ordered Al0.5In0.5GaO3 (space group P-3m1) (-0.75% biaxial strain in the (10-10) plane) was studied in DFT-r2SCAN, where its calculated smallest direct gap equals 2.663 eV. Within r2SCAN+rVV10, MoVSSe3 (space group P3m1) (+1% biaxial strain in the (0001) plane) is found to have a density of states within about 0.2 eV of the Fermi level of 0.161 states/eV per atom, a spin polarisation near the Fermi level of -38.36 % and a largest spin moment on one atom of 1.025 μB. Within PET-MAD-S 1.6 (machine-learned potential), Ba4Nb2O9 (space group P63/m) (+2.4% biaxial strain in the (0001) plane) is found to have an energy relative to the unstrained cell of 8.833 meV/atom and a mean in-plane stress, positive in tension of 3.282 GPa. Within DFT-PBEsol, TiNbGe2Si2 (space group C2) is found to have a density of states within about 0.2 eV of the Fermi level of 0.285 states/eV per atom.